Calculated properties

ScRhTe (F-43m) by SCAN+rVV10 → calculated Eg 0.53 eV
Zr4Ta (P-1) by HSE06 (remark: doubtful: it relaxed to a cell whose proportions differ from the given one's by over 8%) → calculated Eg 0.00 eV
SnHfNb2S8 (P2/m) by HSE03 → calculated Eg 0.00 eV
Sr3STe2 (P-3m1) by M08-HX → calculated Eg 4.36 eV
Ga2TeS5 (P1) by r2SCAN0 → calculated Eg 3.42 eV
Zr2HgN (Cmcm), lattice fixed to that of Zr2ZnN by optB88-vdW → calculated Eg 0.00 eV
Mg2ZnO3 (I4/mmm), ε_[001] = +0.8%, uniaxial by HSE06 → calculated Eg 4.21 eV
HfTa4Mo (P-1) by HSE06 → calculated Eg 0.00 eV